{"formula": "an O vacancy holding one H in amorphous In-Zn oxide (In:Zn = 1:3)", "case": "charge 0, with H bonded to Zn at 1.66 Å, Zn at 1.67 Å, and 2.72 Å from the nearest O", "xc": "r²SCAN", "remark": "a learned potential made the glass", "Bader charge of H [e]": -0.43}
{"formula": "an O vacancy near the interface of HfO2/SiO2 on Si(001)", "case": "1.1 Å into the amorphous HfO2 from interface 2, the first interface of SiO2 with HfO2, total charge 0, reaction: the O vacancy + H2 → 2 H on its cations", "xc": "r2SCAN+rVV10", "remark": "one path at one site in one model; the start was held apart, and is no minimum; the H2 is bound to the site; a doubtful saddle; no saddle lies above both ends; not checked against measurements", "forward barrier [eV]": 0.00}
{"formula": "3C-SiC", "sg": "F-43m", "case": "F on C's site, 3C polytype, charge +2, spin 1/2, about C3v symmetry, nucleus: C with 4 Si at 1.88 to 1.89 Å, 6.56 Å from the atom with the most spin, mean of 3 alike", "xc": "DD-PBE0 on HSE06 geometries", "remark": "probably depends on the cell's size", "isotropic ¹³C hyperfine coupling a [MHz]": 10.5, "axial ¹³C hyperfine coupling b (A∥ = a + 2b) [MHz]": 0.04, "net spin on the atom (in its Voronoi cell) [electrons]": 0.002}
{"formula": "bare NiSi(010), in the setting Pnma, whose b is the shortest axis", "case": "Cl atom (in AlCl2; bonded to Al, and to Ni of the surface) of reacted AlMeCl2 (split into AlCl2 (on Ni and Si) and CH3 (on Si)), coverage 0.89 per nm²", "xc": "r2SCAN+rVV10", "remark": "the thin slab distorts; the surface is metastable, as it has a lower form; other products may be lower", "bond length Cl-Al [Å]": 2.23, "bond length Cl-Ni (to the surface) [Å]": 2.41, "height above the adsorbate-free surface's top heavy atom [Å]": 2.4}